Simulation summary

1. low-density amorphous InGaZnO4 (5.24 g/cm³), In atom (neighbours O at 2.12, 2.13, 2.20, 2.22, 2.24 and 2.40 Å; nearest metal Zn at 3.06 Å; 4.86 Å from the defect) at an O vacancy (charge +1; the missing O was bonded to 2 In and 1 Zn; nearest metals In at 2.0 Å, In at 2.0 Å, Zn at 2.2 Å, Zn at 3.1 Å and Ga at 3.1 Å): HSE06 on r2SCAN geometries (remark: a learned potential made the glass; this form is never the stable one in HSE06) net s spin on the atom (in its PAW sphere) 0.003 electrons, net p spin on the atom (in its PAW sphere) 0.001 electrons, net d spin on the atom (in its PAW sphere) 0.000 electrons